{"formula": "C₁₂H₁₄Cl₂I₄N₂Pb", "sg": "No. 14", "xc": "r²SCAN+rVV10", "modulus of rigidity [GPa]": 4.3, "elastic modulus (E) [GPa]": 11.6, "Poisson's ratio ν": 0.34, "ρ_calc [g/cm³]": 2.96, "bulk modulus [GPa]": 10.8, "universal anisotropic index": 3.0}
{"formula": "BaBi2O4", "sg": "C2/m", "xc": "r²SCAN+rVV10", "modulus of rigidity [GPa]": 18.8, "elastic modulus (E) [GPa]": 46.5, "Poisson's ratio ν": 0.24, "ρ_calc [g/cm³]": 7.80, "bulk modulus [GPa]": 24.5, "universal anisotropic index": 1.9}